Computed values

α-cristobalite SiO2(101), θ(F) = 4.9 nm⁻², ligand transfer F* + B(CH3)3 → CH3* + BF(CH3)2, which hands CH3 to a top Si atom (originally bonded to 3 O and 1 F), lateral cell area of 1.63 nm²; rev-vdW-DF2//r2SCAN+rVV10 (remark: not checked against measurements); adsorption energy before reaction (negative if bound) -0.26 eV; reaction energy ΔE = E(separated products) − E(separated reactants) -0.29 eV; ΔE_rxn (separated reactants → adsorbed products, before desorption) -0.58 eV; energy change on desorption of the gaseous product 0.29 eV
β-Si3N4(0001) with 6.0 OH and 6.0 NH per nm², reaction O-H* + Si2Cl6 → O-Si(SiCl3)Cl2* + HCl (first ligand exchange; SiCl3 = trichlorosilyl), 1.50 nm² cell; r2SCAN+rVV10 (remark: not checked against measurements; a more strongly bound state lies off this path; the gas binds more strongly elsewhere, from where a barrier would be higher); reactant adsorption energy (negative if bound) -0.46 eV
stepped silicon (001)-(2×1) surface, rebonded SB edge structure, all other surface sites capped by H, reaction In(CH3)3(g) → In(CH3)2* + CH3* (dissociative adsorption) at two neighbouring rebonded atoms at a step's foot (bare Si and bare Si), 4.73 nm² slab cell; RPBE//r2SCAN+rVV10 (remark: not checked against measurements); adsorption energy before reaction (negative if bound) 0.11 eV; overall reaction energy, from the separated reactants to the product -2.46 eV
H-saturated diamond(111) surface with each top C bearing one H, etch step (*C)2CH2 + H(g) → (*C)CH3 + *C• (H• breaking the C-C back bond; once the site has reacted with 1 H2), lateral cell area of 0.88 nm²; ωB97M-V//r2SCAN+rVV10 (remark: not checked against measurements); adsorption energy before reaction (negative if bound) 0.10 eV